First-principles data

a shorted capacitor of polar (Pca21) HfO2 (001) between Mo(110) electrodes, 8 cation planes thick, bcc Mo strained to fit the film, abrupt single-domain model, polarization counted from cubic fluorite, polarized from bottom to top, with one O moved from the film's outermost layer into the electrode at the top interface, one per 79 Å², neutral cell | r2SCAN+rVV10 (remark: not checked against measurements) | Bader electron transfer from the defect to the bottom electrode atoms: 0.03 | number of electrons accepted from the defect by the atoms of the top electrode itself, from Bader charge analysis: -0.68 | Bader charge of the shifted O atom: -1.15 e | depth of the moved O inside the electrode, from its first metal plane: 1.04 Å